DFT results

Formula & Space group & System & Theory & Remark & Three-axis-averaged transverse orbital Δρ/ρ(0) at Bℓ = 100 T nm (ℓ the mean free path) [%] & Three-axis-averaged transverse orbital Δρ/ρ(0) at Bℓ = 1000 T nm (ℓ the mean free path) [%] & Ordinary (orbital) longitudinal magnetoresistance averaged over three axes at a field–mean-free-path product of 100 T nm [%] & Ordinary (orbital) longitudinal magnetoresistance averaged over three axes at a field–mean-free-path product of 1000 T nm [%] \\
\hline
KGa & Pnma & r2SCAN structure, axes b < c < a & LAK + Boltzmann transport with a constant mean free path & not checked against measurements & 7.7 & 120 & 4.2 & 42 \\
CaZn2Ge2 & I4/mmm & r2SCAN structure & HSE06 + Boltzmann transport with a constant mean free path & not checked against measurements & 2.9 & 75 & 1.4 & 18 \\
Sr$_4$In$_2$N & I4$_1$/amd & geometry optimized at the r²SCAN level & HSE06 + Boltzmann transport with a constant mean free path & not checked against measurements & 2.9 & 72 & 0.58 & 4.2 \\
Sr$_2$Pt$_2$In & C2/c & r²SCAN geometry, b < c < a setting & r²SCAN+SOC + Boltzmann transport with a constant mean free path & not checked against measurements & 2.6 & 61 & 1.3 & 28 \\
luberoite (Pt$_5$Se$_4$) & - & r²SCAN geometry, b < a < c setting & HSE06 + Boltzmann transport with a constant mean free path & not checked against measurements & 3.5 & 82 & 2.4 & 47 \\
Ca2Pt2In & C2/c & r2SCAN structure, axes b < c < a & HSE06 + Boltzmann transport with a constant mean free path & not checked against measurements & 3.1 & 60 & 1.5 & 29 \\
B2 LuMg & - & geometry optimized at the r²SCAN level & HSE06 + Boltzmann transport with a constant mean free path & not checked against measurements & 1.1 & 26 & 0.56 & 5.8 \\
BaOs$_4$Sb$_{12}$ skutterudite & - & geometry optimized at the r²SCAN level & r²SCAN + Boltzmann transport with a constant mean free path & not checked against measurements & 6.2 & 100 & 2.5 & 31 \\
zeta-CoZn$_{13}$ & - & r2SCAN-optimized geometry, lattice parameters a > b > c & LAK + Boltzmann transport with a constant mean free path & not checked against measurements & 2.5 & 48 & 1.1 & 20 \\
La$_3$Pd$_4$Zn$_4$ & Immm & r²SCAN geometry, a < b < c setting & HSE06 + Boltzmann transport with a constant mean free path & not checked against measurements & 3.6 & 79 & 1.6 & 21 \\
Y3Pd4 & R-3 & r2SCAN structure & PBEsol + Boltzmann transport with a constant mean free path & not checked against measurements & 3.2 & 62 & 1.8 & 30 \\
Ta$_2$B & I4/mcm & geometry optimized at the r²SCAN level & LAK + Boltzmann transport with a constant mean free path & not checked against measurements; the lattice has imaginary phonons at 295 K in one or more functionals & 1.2 & 31 & 0.94 & 25 \\
SrIrP & P2$_1$3 & geometry optimized at the r²SCAN level & LAK + Boltzmann transport with a constant mean free path & not checked against measurements & 0.75 & 39 & 0.31 & 9.7 \\
CaPdIn & Pnma & r²SCAN geometry, b < a < c setting & r²SCAN + Boltzmann transport with a constant mean free path & not checked against measurements & 3.3 & 66 & 1.7 & 26 \\
TaPd & P4/nmm & geometry optimized at the r²SCAN level & PBEsol + Boltzmann transport with a constant mean free path & not checked against measurements & 0.64 & 26 & 0.24 & 11 \\
ScPdSn & P$\bar{6}$2c & geometry optimized at the r²SCAN level & LAK + Boltzmann transport with a constant mean free path & not checked against measurements & 2.7 & 63 & 0.80 & 16 \\
nickeline (NiAs) & P6$_3$/mmc & geometry optimized at the r²SCAN level & r²SCAN+SOC + Boltzmann transport with a constant mean free path & not checked against measurements; the lattice has imaginary phonons at 295 K in one or more functionals & 1.1 & 32 & 0.46 & 9.3 \\
D019 MoRh3 & P63/mmc & r2SCAN structure & HSE06 + Boltzmann transport with a constant mean free path & not checked against measurements & 1.2 & 37 & 0.37 & 7.0 \\
NbIr3 & Pm-3m & r2SCAN structure & HSE06 + Boltzmann transport with a constant mean free path & not checked against measurements & 0.40 & 23 & 0.065 & 1.2 \\
B2 YAu & Pm$\bar{3}$m & geometry optimized at the r²SCAN level & HSE06 + Boltzmann transport with a constant mean free path & not checked against measurements & 0.76 & 20 & 0.32 & 6.2 \\
Ta3B4 & Immm & r2SCAN structure, axes a < b < c & LAK + Boltzmann transport with a constant mean free path & not checked against measurements & 1.8 & 40 & 0.89 & 17 \\
HfCu2P2 & P-3m1 & r2SCAN structure & LAK + Boltzmann transport with a constant mean free path & not checked against measurements & 2.7 & 100 & 1.1 & 28 \\
LaIr$_4$B$_4$ & P4$_2$/n & geometry optimized at the r²SCAN level & LAK + Boltzmann transport with a constant mean free path & not checked against measurements & 2.1 & 52 & 1.1 & 28 \\
1T-CoTe$_2$ & - & geometry optimized at the r²SCAN level & r²SCAN+SOC + Boltzmann transport with a constant mean free path & not checked against measurements; without dispersion, so weakly bound layers or chains may lie too far apart & 0.26 & 14 & 0.23 & 13 \\